Calculated properties

Q: What does DFT-PBEsol give for Cu4MnY (space group F-43m, no. 216)?
A: The electrical resistivity due to phonon scattering at 300 K along the least resistive direction is 24.62 μΩ cm, the average current spin polarisation with electron–phonon scattering alone is 35 %, the absolute value of the average spin polarisation of the phonon-limited current is 35 % and the maximum current spin polarization in any direction (electron–phonon scattering only) is 35 %.

Task: estimate the DFT-r2SCAN result for Na4Ag3Al10Si4 (space group I4/mmm) (spin-orbit: if heavy).
Answer: electrical resistivity due to phonon scattering at 300 K along the least resistive direction 14.02 μΩ cm, resistivity anisotropy ρ_max/ρ_min 72.59, electrical resistivity due to phonon scattering at 77 K in the Ziman approximation, using r2SCAN with any correction for spin-orbit interaction 2.97 μΩ cm, (1/ρ)(dρ/dT) of the phonon-limited resistivity at 300 K in r2SCAN with any SOC correction 0.378 % per K, electron transport relaxation time τtr at 300 K (Drude model, r2SCAN, incl. any SOC correction) 17.8 fs and plasma frequency ωp (r²SCAN, with any spin-orbit correction) 3.63 eV

Q: What does DFT-r2SCAN give for C4Ti5V (space group C2/m, no. 12)?
A: The electrical resistivity due to phonon scattering at 300 K along the least resistive direction is 57.97 μΩ cm.

Task: estimate the DFT-PBEsol result for GeNTi3 (space group Cmcm, no. 63).
Answer: electrical resistivity due to phonon scattering at 300 K along the least resistive direction 13.36 μΩ cm, resistivity anisotropy ρ_max/ρ_min 4.14, phonon contribution to the electrical resistivity at 77 K (Ziman formula) 2.20 μΩ cm, temperature coefficient of the phonon-limited resistivity at 300 K 0.416 % per K, Drude scattering time τ at 300 K 18.1 fs and unscreened plasma energy ħω_p calculated with the PBEsol functional 3.25 eV

Task: estimate the DFT-PBEsol result for DyCu2Si2 (space group I4/mmm).
Answer: electrical resistivity due to phonon scattering at 300 K along the least resistive direction 8.67 μΩ cm, resistivity anisotropy ρ_max/ρ_min 1.10, phonon contribution to the electrical resistivity at 77 K (Ziman formula) 1.28 μΩ cm, temperature coefficient of the phonon-limited resistivity at 300 K 0.383 % per K, Drude scattering time τ at 300 K 19.6 fs and unscreened plasma energy ħω_p calculated with the PBEsol functional 5.21 eV

Q: What does DFT-r2SCAN give for B2N2ScZr2 (space group R-3m, no. 166) (spin-orbit: if heavy)?
A: The electrical resistivity due to phonon scattering at 300 K along the least resistive direction is 14.01 μΩ cm, the resistivity anisotropy ρ_max/ρ_min is 8.46, the electrical resistivity due to phonon scattering at 77 K in the Ziman approximation, using r2SCAN with any correction for spin-orbit interaction is 1.19 μΩ cm, the (1/ρ)(dρ/dT) of the phonon-limited resistivity at 300 K in r2SCAN with any SOC correction is 0.472 % per K, the electron transport relaxation time τtr at 300 K (Drude model, r2SCAN, incl. any SOC correction) is 15.6 fs and the plasma frequency ωp (r²SCAN, with any spin-orbit correction) is 3.97 eV.

Task: estimate the DFT-r2SCAN result for ZrCuSiAs (space group P4/nmm) (spin-orbit: if heavy).
Answer: electrical resistivity due to phonon scattering at 300 K along the least resistive direction 13.66 μΩ cm, resistivity anisotropy ρ_max/ρ_min 3.27, electrical resistivity due to phonon scattering at 77 K in the Ziman approximation, using r2SCAN with any correction for spin-orbit interaction 1.61 μΩ cm, (1/ρ)(dρ/dT) of the phonon-limited resistivity at 300 K in r2SCAN with any SOC correction 0.402 % per K, electron transport relaxation time τtr at 300 K (Drude model, r2SCAN, incl. any SOC correction) 24.8 fs and plasma frequency ωp (r²SCAN, with any spin-orbit correction) 3.34 eV

Q: What does DFT-PBEsol give for GdMnNi4 (space group F-43m)?
A: The electrical resistivity due to phonon scattering at 300 K along the least resistive direction is 25.26 μΩ cm, the average current spin polarisation with electron–phonon scattering alone is -51 %, the absolute value of the average spin polarisation of the phonon-limited current is 51 % and the maximum current spin polarization in any direction (electron–phonon scattering only) is 51 %.

Q: What does DFT-r2SCAN give for Al10Ga3ScZnZr (space group P4mm, no. 99)?
A: The electrical resistivity due to phonon scattering at 300 K along the least resistive direction is 9.32 μΩ cm, the resistivity anisotropy ρ_max/ρ_min is 2.99, the r2SCAN electron-phonon resistivity at 77 K in the Ziman approximation is 1.32 μΩ cm, the temperature coefficient of resistivity (TCR) due to electron-phonon scattering at 300 K, calculated with r2SCAN is 0.389 % per K, the Drude relaxation time at 300 K (r2SCAN) is 12.5 fs and the plasma energy ħω_p (r2SCAN) is 5.72 eV.

Task: estimate the DFT-r2SCAN result for CSc2Zn (space group P4/nmm, no. 129) (spin-orbit: if heavy).
Answer: electrical resistivity due to phonon scattering at 300 K along the least resistive direction 26.11 μΩ cm, resistivity anisotropy ρ_max/ρ_min 32.25, electrical resistivity due to phonon scattering at 77 K in the Ziman approximation, using r2SCAN with any correction for spin-orbit interaction 5.71 μΩ cm, (1/ρ)(dρ/dT) of the phonon-limited resistivity at 300 K in r2SCAN with any SOC correction 0.384 % per K, electron transport relaxation time τtr at 300 K (Drude model, r2SCAN, incl. any SOC correction) 22.6 fs and plasma frequency ωp (r²SCAN, with any spin-orbit correction) 2.37 eV

Task: estimate the DFT-r2SCAN result for TiAg7Cd3Al3B4 (space group P3m1) (spin-orbit: if heavy).
Answer: electrical resistivity due to phonon scattering at 300 K along the least resistive direction 12.95 μΩ cm, resistivity anisotropy ρ_max/ρ_min 2.48, electrical resistivity due to phonon scattering at 77 K in the Ziman approximation, using r2SCAN with any correction for spin-orbit interaction 2.24 μΩ cm, (1/ρ)(dρ/dT) of the phonon-limited resistivity at 300 K in r2SCAN with any SOC correction 0.403 % per K, electron transport relaxation time τtr at 300 K (Drude model, r2SCAN, incl. any SOC correction) 12.5 fs and plasma frequency ωp (r²SCAN, with any spin-orbit correction) 4.91 eV

Q: What does DFT-PBEsol give for Sc4N3 (space group C2/m)?
A: The electrical resistivity due to phonon scattering at 300 K along the least resistive direction is 12.86 μΩ cm, the resistivity anisotropy ρ_max/ρ_min is 1.94, the phonon contribution to the electrical resistivity at 77 K (Ziman formula) is 0.64 μΩ cm, the temperature coefficient of the phonon-limited resistivity at 300 K is 0.497 % per K, the Drude scattering time τ at 300 K is 24.1 fs and the unscreened plasma energy ħω_p calculated with the PBEsol functional is 3.41 eV.

Task: estimate the DFT-r2SCAN result for Mg9N2Sc (space group R3m, no. 160).
Answer: electrical resistivity due to phonon scattering at 300 K along the least resistive direction 7.47 μΩ cm, resistivity anisotropy ρ_max/ρ_min 17.86, r2SCAN electron-phonon resistivity at 77 K in the Ziman approximation 1.35 μΩ cm, temperature coefficient of resistivity (TCR) due to electron-phonon scattering at 300 K, calculated with r2SCAN 0.384 % per K, Drude relaxation time at 300 K (r2SCAN) 21.9 fs and plasma energy ħω_p (r2SCAN) 4.52 eV

Task: estimate the DFT-PBEsol result for GeK2Pt2 (space group Immm, no. 71).
Answer: electrical resistivity due to phonon scattering at 300 K along the least resistive direction 13.27 μΩ cm, resistivity anisotropy ρ_max/ρ_min 26.10, phonon contribution to the electrical resistivity at 77 K (Ziman formula) 5.46 μΩ cm, temperature coefficient of the phonon-limited resistivity at 300 K 0.343 % per K, Drude scattering time τ at 300 K 7.7 fs and unscreened plasma energy ħω_p calculated with the PBEsol functional 5.02 eV

Task: estimate the DFT-r2SCAN result for ordered ScSe0.5S0.5 (space group P63/mmc, no. 194) (spin-orbit: if heavy).
Answer: electrical resistivity due to phonon scattering at 300 K along the least resistive direction 33.57 μΩ cm, resistivity anisotropy ρ_max/ρ_min 2.89, electrical resistivity due to phonon scattering at 77 K in the Ziman approximation, using r2SCAN with any correction for spin-orbit interaction 5.09 μΩ cm, (1/ρ)(dρ/dT) of the phonon-limited resistivity at 300 K in r2SCAN with any SOC correction 0.380 % per K, electron transport relaxation time τtr at 300 K (Drude model, r2SCAN, incl. any SOC correction) 17.0 fs and plasma frequency ωp (r²SCAN, with any spin-orbit correction) 2.59 eV

Q: What does DFT-PBEsol give for Fe2GaMn (space group P4/mmm, no. 123)?
A: The electrical resistivity due to phonon scattering at 300 K along the least resistive direction is 20.02 μΩ cm, the average current spin polarisation with electron–phonon scattering alone is 54 %, the absolute value of the average spin polarisation of the phonon-limited current is 54 % and the maximum current spin polarization in any direction (electron–phonon scattering only) is 65 %.

Q: What does DFT-r2SCAN give for ScTi2B6 (space group P6/mmm) (spin-orbit: if heavy)?
A: The electrical resistivity due to phonon scattering at 300 K along the least resistive direction is 6.66 μΩ cm, the resistivity anisotropy ρ_max/ρ_min is 1.87, the electrical resistivity due to phonon scattering at 77 K in the Ziman approximation, using r2SCAN with any correction for spin-orbit interaction is 0.18 μΩ cm, the (1/ρ)(dρ/dT) of the phonon-limited resistivity at 300 K in r2SCAN with any SOC correction is 0.556 % per K, the electron transport relaxation time τtr at 300 K (Drude model, r2SCAN, incl. any SOC correction) is 32.5 fs and the plasma frequency ωp (r²SCAN, with any spin-orbit correction) is 4.37 eV.

Q: What does DFT-PBEsol give for Ag2Pd5Sm (space group I4/mmm, no. 139)?
A: The electrical resistivity due to phonon scattering at 300 K along the least resistive direction is 10.14 μΩ cm, the resistivity anisotropy ρ_max/ρ_min is 1.05, the phonon contribution to the electrical resistivity at 77 K (Ziman formula) is 1.94 μΩ cm, the temperature coefficient of the phonon-limited resistivity at 300 K is 0.350 % per K, the Drude scattering time τ at 300 K is 31.9 fs and the unscreened plasma energy ħω_p calculated with the PBEsol functional is 3.86 eV.

Q: What does DFT-PBEsol give for SmBi (space group Fm-3m)?
A: The electrical resistivity due to phonon scattering at 300 K along the least resistive direction is 21.81 μΩ cm, the resistivity anisotropy ρ_max/ρ_min is 1.00, the phonon contribution to the electrical resistivity at 77 K (Ziman formula) is 4.27 μΩ cm, the temperature coefficient of the phonon-limited resistivity at 300 K is 0.347 % per K, the Drude scattering time τ at 300 K is 31.1 fs and the unscreened plasma energy ħω_p calculated with the PBEsol functional is 2.68 eV.

Q: What does DFT-r2SCAN give for Ni3GaTe2 (space group R3m)?
A: The electrical resistivity due to phonon scattering at 300 K along the least resistive direction is 14.81 μΩ cm.

Q: What does DFT-r2SCAN give for C3NTi4 (space group R-3m, no. 166)?
A: The electrical resistivity due to phonon scattering at 300 K along the least resistive direction is 11.97 μΩ cm.

Q: What does DFT-r2SCAN give for N2Sr2Y (space group P-3m1, no. 164) (spin-orbit: if heavy)?
A: The electrical resistivity due to phonon scattering at 300 K along the least resistive direction is 4.14 μΩ cm, the resistivity anisotropy ρ_max/ρ_min is 146.37, the electrical resistivity due to phonon scattering at 77 K in the Ziman approximation, using r2SCAN with any correction for spin-orbit interaction is 0.70 μΩ cm, the (1/ρ)(dρ/dT) of the phonon-limited resistivity at 300 K in r2SCAN with any SOC correction is 0.405 % per K, the electron transport relaxation time τtr at 300 K (Drude model, r2SCAN, incl. any SOC correction) is 152.0 fs and the plasma frequency ωp (r²SCAN, with any spin-orbit correction) is 2.28 eV.

Task: estimate the DFT-r2SCAN result for WC-type vanadium(III) nitride (space group P-6m2, no. 187) (spin-orbit: if heavy).
Answer: electrical resistivity due to phonon scattering at 300 K along the least resistive direction 19.39 μΩ cm, resistivity anisotropy ρ_max/ρ_min 1.10, electrical resistivity due to phonon scattering at 77 K in the Ziman approximation, using r2SCAN with any correction for spin-orbit interaction 0.64 μΩ cm, (1/ρ)(dρ/dT) of the phonon-limited resistivity at 300 K in r2SCAN with any SOC correction 0.578 % per K, electron transport relaxation time τtr at 300 K (Drude model, r2SCAN, incl. any SOC correction) 94.9 fs and plasma frequency ωp (r²SCAN, with any spin-orbit correction) 1.61 eV

Q: What does DFT-PBEsol give for CaCu5 (space group P6/mmm, no. 191)?
A: The electrical resistivity due to phonon scattering at 300 K along the least resistive direction is 3.85 μΩ cm, the resistivity anisotropy ρ_max/ρ_min is 1.71, the phonon contribution to the electrical resistivity at 77 K (Ziman formula) is 0.86 μΩ cm, the temperature coefficient of the phonon-limited resistivity at 300 K is 0.360 % per K, the Drude scattering time τ at 300 K is 21.5 fs and the unscreened plasma energy ħω_p calculated with the PBEsol functional is 6.54 eV.

Q: What does DFT-r2SCAN give for Ag2CTi (space group I4/mmm, no. 139)?
A: The electrical resistivity due to phonon scattering at 300 K along the least resistive direction is 8.11 μΩ cm, the resistivity anisotropy ρ_max/ρ_min is 5.64, the r2SCAN electron-phonon resistivity at 77 K in the Ziman approximation is 1.77 μΩ cm, the temperature coefficient of resistivity (TCR) due to electron-phonon scattering at 300 K, calculated with r2SCAN is 0.394 % per K, the Drude relaxation time at 300 K (r2SCAN) is 22.2 fs and the plasma energy ħω_p (r2SCAN) is 4.44 eV.

Q: What does DFT-r2SCAN give for Nb3TcSi8 (space group P4/mmm) (spin-orbit: if heavy)?
A: The electrical resistivity due to phonon scattering at 300 K along the least resistive direction is 13.09 μΩ cm, the resistivity anisotropy ρ_max/ρ_min is 5.52, the electrical resistivity due to phonon scattering at 77 K in the Ziman approximation, using r2SCAN with any correction for spin-orbit interaction is 1.40 μΩ cm, the (1/ρ)(dρ/dT) of the phonon-limited resistivity at 300 K in r2SCAN with any SOC correction is 0.415 % per K, the electron transport relaxation time τtr at 300 K (Drude model, r2SCAN, incl. any SOC correction) is 18.8 fs and the plasma frequency ωp (r²SCAN, with any spin-orbit correction) is 3.80 eV.

Q: What does DFT-PBEsol give for Co6FeNi (space group Fm-3m, no. 225)?
A: The electrical resistivity due to phonon scattering at 300 K along the least resistive direction is 2.59 μΩ cm, the average current spin polarisation with electron–phonon scattering alone is 93 %, the absolute value of the average spin polarisation of the phonon-limited current is 93 % and the maximum current spin polarization in any direction (electron–phonon scattering only) is 93 %.

Q: What does DFT-PBEsol give for thorium tetraboride (ThB4) (space group P4/mbm, no. 127)?
A: The electrical resistivity due to phonon scattering at 300 K along the least resistive direction is 5.41 μΩ cm, the resistivity anisotropy ρ_max/ρ_min is 2.06, the phonon contribution to the electrical resistivity at 77 K (Ziman formula) is 0.61 μΩ cm, the temperature coefficient of the phonon-limited resistivity at 300 K is 0.544 % per K, the Drude scattering time τ at 300 K is 24.8 fs and the unscreened plasma energy ħω_p calculated with the PBEsol functional is 4.89 eV.

Q: What does DFT-PBEsol give for MnOsRuV (space group F-43m, no. 216)?
A: The electrical resistivity due to phonon scattering at 300 K along the least resistive direction is 14.55 μΩ cm, the average current spin polarisation with electron–phonon scattering alone is -43 %, the absolute value of the average spin polarisation of the phonon-limited current is 43 % and the maximum current spin polarization in any direction (electron–phonon scattering only) is 43 %.

Q: What does DFT-PBEsol give for K2O2Y (space group P-3m1, no. 164)?
A: The electrical resistivity due to phonon scattering at 300 K along the least resistive direction is 2.25 μΩ cm, the resistivity anisotropy ρ_max/ρ_min is 112.02, the phonon contribution to the electrical resistivity at 77 K (Ziman formula) is 0.41 μΩ cm, the temperature coefficient of the phonon-limited resistivity at 300 K is 0.404 % per K, the Drude scattering time τ at 300 K is 232.8 fs and the unscreened plasma energy ħω_p calculated with the PBEsol functional is 2.50 eV.

Q: What does DFT-PBEsol give for AgCdPd2 (space group I4/mmm, no. 139)?
A: The electrical resistivity due to phonon scattering at 300 K along the least resistive direction is 1.63 μΩ cm, the resistivity anisotropy ρ_max/ρ_min is 1.52, the phonon contribution to the electrical resistivity at 77 K (Ziman formula) is 0.39 μΩ cm, the temperature coefficient of the phonon-limited resistivity at 300 K is 0.352 % per K, the Drude scattering time τ at 300 K is 53.2 fs and the unscreened plasma energy ħω_p calculated with the PBEsol functional is 6.60 eV.

Q: What does DFT-PBEsol give for AlCo4FeMnSi (space group P4/mmm, no. 123)?
A: The electrical resistivity due to phonon scattering at 300 K along the least resistive direction is 9.89 μΩ cm, the average current spin polarisation with electron–phonon scattering alone is 73 %, the absolute value of the average spin polarisation of the phonon-limited current is 73 % and the maximum current spin polarization in any direction (electron–phonon scattering only) is 73 %.